With r2SCAN, we obtain for monoclinic silver(I) carbonate (-1.5% (010) biaxial strain) a maximum first-shell O–neighbour separation r_max of 1.294 Å and a strain perpendicular to the (010) plane of 1.322 %.
With r2SCAN, we obtain for La₂SeO₅ in Aem2 a maximum first-shell O–neighbour separation r_max of 2.390 Å.
Calculations on CO2 in C2 (-3% biaxial strain in the (001) plane) with r2SCAN yield a maximum first-shell O–neighbour separation r_max of 1.407 Å and a strain perpendicular to the (001) plane of 2.058 %.
Calculations on moganite (silicon dioxide) in C2/c (+3% (100) biaxial strain) with r2SCAN yield a maximum first-shell O–neighbour separation r_max of 1.619 Å and a strain perpendicular to the (100) plane of -0.174 %.
With r2SCAN, we obtain for La6Te4SO in C2/m (at 2 GPa) a maximum first-shell O–neighbour separation r_max of 2.733 Å and a relative volume change of -2.825 %.
Calculations on LuWO₄ in P2/c (at 15 GPa) with r2SCAN yield a maximum first-shell O–neighbour separation r_max of 2.396 Å and a relative volume change of -7.381 %.
With r2SCAN, we obtain for Ru2CuPtO8 in Immm (-0.5% biaxial strain in the (100) plane) a maximum first-shell O–neighbour separation r_max of 2.025 Å and a strain perpendicular to the (100) plane of 0.433 %.
Calculations on wolframite-type scandium orthoniobate (-1% [001] uniaxial strain) with r2SCAN yield a maximum first-shell O–neighbour separation r_max of 2.200 Å and a mean transverse normal strain of 0.307 %.